First-principles data

3C-SiC (space group F-43m), Cu on Si's site, 3C polytype, charge +1, spin 1, about C3v symmetry, nucleus: Si with 4 C at 1.87 to 1.89 Å, 3.11 Å from the atom with the most spin, mean of 6 alike by PBEsol on HSE06 geometries (remark: the isotropic part lacks core polarization) -> ²⁹Si isotropic hyperfine coupling constant 3.17 MHz, silicon-29 dipolar hyperfine coupling constant (A∥ − A$_{iso}$)/2 -0.78 MHz